Computed values

With HSE06 hybrid DFT, we obtain for a neutral vacant Se site (6-fold site) in SrCaMnSe3 (Cmcm) (36-atom cell, from the pure elements) (remark: not the ground state; doubtful: it includes the strain energy of another functional's geometry) a ΔEf of 4.26 eV.